First-principles data

We ran HSE06 on the (10-10) surface of MgScNi (space group P-62m) (film thickness 18.2 Å) and found that its work function is 3.2 eV.
We ran GAM on the (11-20) surface of Ba4IrCuZn2 (space group P-6m2) (4.4 Å film) and found that its work function is 2.5 eV.
We ran HISS on the (010) surface of Sb3Te2Se2 (space group C2/m) (film thickness 10.7 Å) (remark: doubtful) and found that its work function is 4.6 eV.
When the (110) surface of Zr4CrZn3 (space group P4/mmm) (film thickness 11.6 Å) is calculated with HSE06 (remark: doubtful), the work function is 4.1 eV.